r2SCAN+U+rVV10 gives FeCl6 in No. 2 a m* of holes at 18° from the normal to (100) of 1.6 m₀, a m*h (15° off [11−1]) of 2.3 m₀ and a m*h (11° off [1−1−1]) of 5.3 m₀.
HSE06 predicts that a substitutional arsenic dopant next to a substitutional phosphorus dopant (As_C–P_C) in C in No. 227 has a transition level ε(+2/+1) measured from the VBM of 3.06 eV and a transition level ε(+2/+1) measured down from the CBM of 2.25 eV.
r2SCAN gives Cu3Ti4O12 in No. 204 a Curie point of 43 K, a mean-field ordering temperature of 65 K, a Curie-Weiss temperature θCW of 65 K and a magnon bandwidth W of 189 meV.
r2SCAN gives Sr6AuZn in I4/mmm a density of states at the Fermi level of 0.59 per eV per atom.
r2SCAN+SOC gives YCoGe in No. 129 an Y orbital magnetic moment (spin quantization axis along [1 −1 0]) of -0.008 μB, an Y orbital magnetic moment (spin quantization axis along [110]) of -0.010 μB and a Co orbital magnetic moment (spin quantization axis along [110]) of 0.067 μB.
r2SCAN+rVV10 predicts that a neutral silicon vacancy (V_Si) in stannite Cu2ZnSiTe4 in No. 121 (Si-rich) (remark: ends as Cu on Si's site beside a vacancy of Cu) has an energy of formation of 0.7 eV.
r2SCAN+SOC gives AgFe(SeO3)2 in No. 33 a Fe orbital moment for magnetization along the b axis of 0.017 μB and an orbital moment of Fe for a-axis magnetisation of 0.017 μB.
r2SCAN gives HfPtZn2 in No. 63 a Vzz at the Pt nucleus of -25.2 ×10²¹ V/m² and a platinum electric field gradient (EFG) asymmetry parameter of 0.62.
r2SCAN predicts that the 193Ir Mössbauer effect in Sr2IrSi2 in No. 12 has a quadrupole splitting (QS) at the Ir site of -1.59 mm/s, a Vzz at the Ir nucleus of -9.20 ×10²¹ V/m² and an iridium electric field gradient (EFG) asymmetry parameter of 0.86.
r2SCAN gives YIrIn4 in Pmma a Vzz at the Ir nucleus of -7.76 ×10²¹ V/m², an iridium electric field gradient (EFG) asymmetry parameter of 0.03, a magnitude of the Ir quadrupole coupling constant of 153 MHz and a max. NQR freq. (Ir) of 76.5 MHz.
r2SCAN+SOC gives CrRh4IrGa2 in No. 123 an orbital contribution to the Cr magnetic moment with spins oriented along the c axis of 0.003 μB, a Cr orbital magnetic moment (spin quantization axis along [110]) of 0.013 μB and a Rh orbital magnetic moment (spin quantization axis along [110]) of 0.009 μB.
r2SCAN+rVV10 predicts that Cu3TaSe4(110)/InP(110) has a work of interfacial separation of 0.68 J/m² and a dipole potential step across the interface of 1.63 eV.
r2SCAN+SOC gives CoRhPt2 in No. 99 an orbital contribution to the Co magnetic moment with spins oriented along the c axis of 0.073 μB, an orbital contribution to the Rh magnetic moment with spins oriented along the c axis of 0.057 μB, an orbital moment of Co for a-axis magnetisation of 0.074 μB and an orbital moment of Rh for a-axis magnetisation of 0.058 μB.
r2SCAN shifted to the HSE06 gap gives Cs2Cu(SeO3)2 in No. 12 an optical absorption edge at 10 μm⁻¹ (direct transitions only) of 3.93 eV.
r2SCAN predicts that the a-TiO2/Si3Ge interface (remark: a learned potential made the glass; this method failed its lab check) has a mass density of the insulator of 3.211 g/cc and an insulator's high-frequency relative permittivity ε∞ of 4.547.
r2SCAN predicts that Pr2ThS5 in No. 62 has a polaron-renormalized hole effective mass of 1.2 m₀.
r2SCAN predicts that PrBS3 in No. 33 has a root-mean-square displacement of praseodymium atoms along a at 298 K of 0.097 angstrom, an rms displacement u_rms of Pr along [010] at T = 298 K of 0.100 angstrom, a u_rms of Pr along c at 298 K of 0.085 angstrom, a root-mean-square displacement of boron atoms along a at 298 K of 0.105 angstrom, an rms displacement u_rms of B along [010] at T = 298 K of 0.095 angstrom and a u_rms of B along c at 298 K of 0.095 angstrom.
r2SCAN predicts that Mg2RuGe in No. 194 has an energy of the lowest-lying plasmon of 16.62 eV and a visible light transmission (VLT) through a 10 nm film of 39 %.
r2SCAN predicts that CaCoIr in Imma has a cobalt electric field gradient (EFG) asymmetry parameter of 0.56.
r2SCAN+SOC predicts that FeNi5Zn2 in No. 139 has an orbital contribution to the Fe magnetic moment with spins oriented along the c axis of 0.056 μB and an orbital moment of Fe for a-axis magnetisation of 0.050 μB.
r2SCAN+U predicts that CrSO4·3H2O in No. 9 has an rms atomic displacement of chromium per Cartesian direction at 0 K of 0.049 angstrom, an rms atomic displacement of hydrogen per Cartesian direction at 0 K of 0.138 angstrom, an rms atomic displacement of sulfur per Cartesian direction at 0 K of 0.046 angstrom and an rms atomic displacement of oxygen per Cartesian direction at 0 K of 0.071 angstrom.
r2SCAN+rVV10 predicts that AlGaAs2(001) [zincblende (100)]/ZnSnAs2(100), fit 4 (remark: not checked against measurements) has a valence band offset Ev(film) − Ev(substrate) of -0.41 eV and a conduction band offset Ec(film) − Ec(substrate) of 0.69 eV.
r2SCAN with HSE06 band edges gives a praseodymium vacancy (V_Pr) in orthorhombic perovskite PrInO3 (remark: 4f levels left out) a transition level ε(+1/-2) measured from the VBM of 1.19 eV, a transition level ε(+1/-2) measured down from the CBM of 3.02 eV, a transition level ε(-2/-3) measured from the VBM of 1.61 eV and a transition level ε(-2/-3) measured down from the CBM of 2.59 eV.
r2SCAN gives the 197Au Mössbauer effect in Mg5AuZn4 in No. 123 a quadrupole splitting (QS) at the Au site of -0.28 mm/s, a Vzz at the Au nucleus of -2.68 ×10²¹ V/m² and a gold electric field gradient (EFG) asymmetry parameter of 0.00.